Simulation summary

[PBEsol] a single Hf adatom at a close-packed step of W(110): energy at the step's foot relative to the terrace = -0.953 eV
[r2SCAN+rVV10] F-covered bixbyite In2O3(111) with 3.4 F atoms per nm², ligand transfer F* + AlH(CH3)2 → H* + AlF(CH3)2, which hands H to a top In atom (originally bonded to 3 O and 3 F), cell area 1.78 nm² (remark: not checked against measurements; the reagent may bind far more strongly at the surface's O): adsorption energy before reaction (negative if bound) = -2.48 eV
[r2SCAN+rVV10] H-terminated Si0.5Ge0.5(100)-(2×1) with one H per dimer atom, etch step (*Ge)(*Si)(*SiH)GeH + H(g) → (*Ge)(*SiH)GeH2 + *Si• (H• breaking the Ge-Si back bond, from the Ge side), at a site with one Ge that starts bonded to H at 1.54, Si at 2.40, Si at 2.46 and Ge at 2.44 Å, whose 2.40 Å bond breaks, 1.22 nm² cell (remark: this method missed its lab check on barriers; for an etchant aimed at that atom, though a free one may go elsewhere; no saddle was found; one random arrangement of the alloy; semilocal DFT tends to lower or remove radicals' barriers): activation barrier (from the start of the path) = 0.00 eV
[r2SCAN] monoclinic ZrO2 [P21/c], Ni on Zr's site, net spin 2 μB at charge -2 and 1 μB at charge -3 (remark: one vibration describes it poorly; one charge would lose its carrier to a band; from an extrapolated curve; such values missed their lab check): Huang Rhys factor (charge -3, from the geometry of charge -2) = 62
[r2SCAN] HfZrO4 (HZO) [P-1, triclinic], point defect Pd(Hf), ordered alloy: Bader charge of the Pd atom (defect charge 0) = 1.53 e, Bader charge of the Pd atom (defect charge -1) = 1.32 e, Bader charge of the Pd atom (defect charge -2) = 0.93 e, Bader charge of the Pd atom (defect charge -3) = 0.62 e, Bader charge of the Pd atom (defect charge -4) = 0.11 e
[harmonic transition-state theory on optB88-vdW//rev-vdW-DF2] the reaction Si3H8* → SiH3SiH2SiH2* + H* on Ni-terminated δ-Ni2Si(100) (axes b < a < c) precovered with 2.9 PF3 per nm², 1.05 nm² cell (remark: the same calculation in rev-vdW-DF2 missed its lab check on clean surfaces' barriers; the layer rearranges into a higher form than its reference, and a lower one may exist): log10 of the reaction probability per collision from the gas (300 °C, if the layer doesn't block it) = 0.0
[HSE06] 1T-HfS2 [P-3m1], Pb on Hf's site: distance from the Pb atom to its nearest neighbour, S (charge 0) = 2.62 Å, displacement of the Pb atom from the lattice site (charge 0) = 0.00 Å, distance from the Pb atom to its nearest neighbour, S (charge -1) = 2.70 Å, displacement of the Pb atom from the lattice site (charge -1) = 0.02 Å, distance from the Pb atom to its nearest neighbour, S (charge -2) = 2.75 Å, displacement of the Pb atom from the lattice site (charge -2) = 0.01 Å
[LDA] polar Pca2₁ phase of HfO2 with 6.25 cat.% Y and 3.12 cat.% W, zero external stress, single Hf29Y2WO64 SQS cell, concerted ferroelectric switching by O migration across the cation layers via Pbcm (remark: the same calculation in r2SCAN+rVV10 missed its lab check; real films switch at far lower fields): intrinsic coercive field from the path's steepest slope (forward) = 18.9 MV/cm, intrinsic coercive field from the path's steepest slope (backward) = 19.0 MV/cm